Computed values

1. amorphous In75Sn25 oxide: r2SCAN+rVV10 (remark: a learned potential made the glass) density ρ 6.81 g/cm³
2. Ga20Ge28Si21Te31 glass: r2SCAN+rVV10 (remark: a learned potential made the glass) density ρ 4.968 g/cm³, elastic modulus 57.729 GPa, CN_avg 3.550, average bond length d_avg 2.543 Å, formation energy 0.011 eV atom⁻¹
3. Hf0.36La0.26Si0.26Ti0.12O1.87 glass: r2SCAN+rVV10 (remark: a learned potential made the glass) density ρ 6.17 g/cm³
4. amorphous Ge16Se57S27: r2SCAN+rVV10 (remark: a learned potential made the glass) density ρ 3.629 g/cm³, elastic modulus 12.195 GPa, CN_avg 2.320, average bond length d_avg 2.304 Å, formation energy -0.068 eV atom⁻¹
5. amorphous Si12Ge7Se68S13: r2SCAN+rVV10 (remark: a learned potential made the glass) density ρ 3.597 g/cm³, elastic modulus 11.054 GPa, CN_avg 2.380, average bond length d_avg 2.304 Å, formation energy -0.181 eV atom⁻¹
6. Zn0.46Sn0.23In0.17W0.14O1.595 glass: r2SCAN+rVV10 (remark: a learned potential made the glass) density ρ 6.44 g/cm³
7. glassy Fe0.7Co0.2B0.1: r²SCAN (remark: a learned potential made the glass; some cells are partly ordered) density ρ 7.74 g/cm³
8. Hf0.65Al0.35OxNy glass (N/(N+O) = 0.5): r2SCAN+rVV10 (remark: a learned potential made the glass) density ρ 8.22 g/cm³
9. In0.78Zn0.13Sn0.09O1.48 glass: r2SCAN+rVV10 (remark: a learned potential made the glass) density ρ 6.78 g/cm³
10. amorphous Co74Ge13Sc13: r²SCAN (remark: a learned potential made the glass) density ρ 7.67 g/cm³
11. Hf0.77Al0.12Ti0.11O1.94 glass: r2SCAN+rVV10 (remark: a learned potential made the glass) density ρ 8.30 g/cm³
12. amorphous Sb50Se50: r2SCAN+rVV10 (remark: a learned potential made the glass) density ρ 5.42 g/cm³